First-principles data

1. CO_ads → C_ads + O_ads on Mo(110) (Cl precoverage = 8.9 nm⁻²), 1.12 nm² cell: harmonic transition-state theory on r²SCAN+rVV10//rev-vdW-DF2 (remark: the same calculation in rev-vdW-DF2 missed its lab check on clean surfaces' barriers; the surface itself rearranges; the layer rearranges into a higher form than its reference, and a lower one may exist; the barrier may be too high, as the path starts above the reactants' lowest state) log₁₀(k_−1/s⁻¹), reverse step, per site with θ = 1 for each reacting adsorbate, T = 300 °C -13.2
2. AlCp(CH₃CH(CH₂)CH₃)2(ad) → Al(CH₃CH(CH₂)CH₃)2(ad) + Cp(ad) on RuAl(110) (Al/Ru-terminated): harmonic transition-state theory on rev-vdW-DF2 (remark: this method missed its lab check on barriers) log₁₀(k_−1/s⁻¹), reverse step, per site with θ = 1 for each reacting adsorbate, T = 300 °C 8.0, common logarithm of the reaction probability per molecule striking the surface from the gas at 300 °C 0.0
3. the reaction H2* → 2 H* on Si-terminated PtSi(011) (axes b < a < c) precovered with 15.8 Si per nm², 1.58 nm² cell: harmonic transition-state theory on optB88-vdW//rev-vdW-DF2 (remark: the same calculation in rev-vdW-DF2 missed its lab check on clean surfaces' barriers; the surface itself rearranges; the layer rearranges into a lower form than its reference; an adsorbed state may be short-lived; the search may have missed a lower arrangement of the layer) log₁₀(k_−1/s⁻¹), reverse step, per site with θ = 1 for each reacting adsorbate, T = 300 °C -5.1
4. the reaction NiCl2* + SiH3* → NiCl* + SiH3Cl* on Ni/Si-terminated NiSi(010) (axes b < a < c): harmonic transition-state theory on rev-vdW-DF2 (remark: this method missed its lab check on barriers) log₁₀(k_−1/s⁻¹), reverse step, per site with θ = 1 for each reacting adsorbate, T = 300 °C 9.0